ScHf3 (Pmm2) | r2SCAN | optical reflectivity R at 450 nm: 53 % | optical reflectivity R at 550 nm: 56 % | optical reflectivity R at 633 nm: 49 % | optical reflectivity R at 650 nm: 48 %
K2PaTeO6 (P4mm) | r2SCAN | PDOS(EF) of protactinium 6d orbitals per eV per atom of Pa: 0.024 | PDOS(EF) of protactinium 5f orbitals per eV per atom of Pa: 0.21 | PDOS(EF) of tellurium 5s orbitals per eV per atom of Te: 0.30 | PDOS(EF) of tellurium 5p orbitals per eV per atom of Te: 0.089 | PDOS(EF) of oxygen 2p orbitals per eV per atom of O: 0.11
GdInBr6 (C2) | r2SCAN+rVV10 shifted to the HSE06 gap | n (λ = 589 nm, E nearly ⊥ ab): 1.98 | refractive index at 589 nm in a direction 4° from the a axis: 2.02 | refractive index along the b axis at 589 nm: 2.02
Ca2MnO3(PO4) (Cm) | r2SCAN+U | effective mass of holes at 5° to the a-axis: 28 m0 | hole effective mass along the b axis: 29 m0 | effective mass of holes at 5° to the ab-plane normal: 48 m0
Mn5CrO8 (C2/m) | r2SCAN+U | stiffness matrix element C44: 34.2 GPa | stiffness matrix element C55: 55.4 GPa | stiffness matrix element C66: 54.7 GPa | stiffness matrix element C15: -16.3 GPa | stiffness matrix element C25: 15.1 GPa | stiffness matrix element C35: -13.6 GPa
CsTlTiF6 (P312) | r2SCAN | electron effective mass mn* (density of states): 44 m0 | effective density of states in the conduction band at room temperature: 7.2e+21 cm^-3 | gap to the next-higher conduction band: 0.00 eV | effective hole mass: 8.7 m0 | valence band DOS mass: 12 m0 | VB effective density of states at room temperature: 1e+21 cm^-3
Rb3Np2PuTe6 (P-31m) | r2SCAN+rVV10 | E above hull: 31 meV per atom | cohesive energy: 4.00 eV per atom | crystallographic density Dx: 6.14 g/cm^3 | DFT+SOC formation energy: -1.360 eV per atom
Rh2IrZn8 (Immm) | r2SCAN | spectral width of the indefinite-permittivity range: 0.00 eV | avg. Im ε_inter for λ from 800 to 2500 nm: 31
Ag5GaAl (Cmcm) | r2SCAN | occupation n_4d per Ag atom: 9.8 | EF-referenced center of mass of the occupied Ag 4d partial DOS: -5.26 eV | occupation n_4s per Ga atom: 1.5 | EF-referenced center of mass of the occupied Ga 4s partial DOS: -6.44 eV | occupation n_4p per Ga atom: 2.5 | EF-referenced center of mass of the occupied Ga 4p partial DOS: -3.19 eV
ordered Hg0.5Cd0.5CO3 (C2/c) | r2SCAN | mean Bader basin volume V_Bader of Hg: 18.4 Å³ | mean Bader basin volume V_Bader of Cd: 14.9 Å³ | mean Bader basin volume V_Bader of C: 3.2 Å³ | mean Bader basin volume V_Bader of O: 13.6 Å³
Ba3Au4Zn7 (C2/m) | r2SCAN | calculated bandgap energy: 0.00 eV
GdSb (Fm-3m) | r2SCAN+rVV10 | maximum sphere-projected spin moment: 7.08 Bohr magnetons